We ran DFT (PBE) on LiFe₃C (Pm3̄m) and found that its highest magnetic moment on any atom is 1.64 μ_B, its saturation magnetic polarisation Js is 1.09 T, its Fermi-level spin polarization magnitude is 82 % and its magnetic energy difference ΔE = E_other − EFM (lowest-energy other order) is 68 meV per magnetic atom.

We ran DFT (PBE) on TbCd3 (Cmcm) (remark: 4f moments left out) and found that its magnetization M is 0.00 Bohr magnetons per atom.

We ran r²SCANh on LiSrP (P6̄m2) and found that its calculated min. direct gap is 1.96 eV, its crystal density is 3.10 g/cc and its energy relative to competing phases is 91 meV atom⁻¹.

We ran DFT (r2SCAN) on Hf₄Mn₅Fe₃ (Amm2) and found that its atomic volume is 15.2 Å3/atom.

We ran r²SCAN+rVV10 on Si₁₆Sb₈As₃₀Te₉ (P3̄) and found that its formation energy per atom is -0.07 eV per atom.

When PbHgF₃ (I4/mmm) is calculated with hybrid DFT (HSE06), the calculated min. direct gap is 3.95 eV, the crystal density is 8.68 g/cc and the energy relative to competing phases is 64 meV atom⁻¹.

When CsCdPO₄ (cesium cadmium phosphate) (P3̄) is calculated with DFT (r2SCAN), the calculated min. direct gap is 3.89 eV.

When NpBe₂Si₂ (C2/m) is calculated with DFT (r2SCAN) (remark: the magnetic order is undecided), the magnetization M is 0.00 Bohr magnetons per atom.

We ran r²SCAN+U+rVV10 on Li₁₃Cr₅O₁₈ (Fddd) (remark: the magnetic order is undecided) and found that its highest magnetic moment on any atom is 1.70 μ_B, its saturation magnetic polarisation Js is 0.20 T and its magnetic energy difference ΔE = E_other − EFM (lowest-energy other order) is -1 meV per magnetic atom.

When BaNi2F6 (Fm-3m) is calculated with r²SCAN+U, the crystal density is 4.77 g/cc and the energy relative to competing phases is 34 meV atom⁻¹.

We ran DFT (PBE) on SrLaScO₄ (Cmc2₁) and found that its atomic volume is 15.0 Å3/atom.

We ran DFT (r2SCAN) on CaSb2F12 (R-3) and found that its ion-clamped dielectric constant (r²SCAN) is 2.07.

We ran DFT (r2SCAN) on Ba₃ZrRuO₇ (I4mm) and found that its atomic volume is 15.3 Å3/atom.

When ReO2 (orthorhombic, Pbcn) is measured, the density is 11.4 g/cm³ (298 K). When ReO2 (Pbcn) (no spin) is calculated with DFT (r2SCAN), the crystal density is 11.66 g/cc, the cohesive energy per atom is 6.04 eV per atom and the density of states at the Fermi energy is 0.29 per eV per atom.

We ran DFT (r2SCAN) on CePtBe (Pnma) and found that its crystal density is 10.35 g/cc, its energy relative to competing phases is 102 meV atom⁻¹, its cohesive energy per atom is 5.24 eV per atom and its density of states at the Fermi energy is 1.67 per eV per atom.

When SrNi₅Si₃ (Cmcm) is calculated with DFT (r2SCAN), the formation energy per atom is -0.59 eV per atom.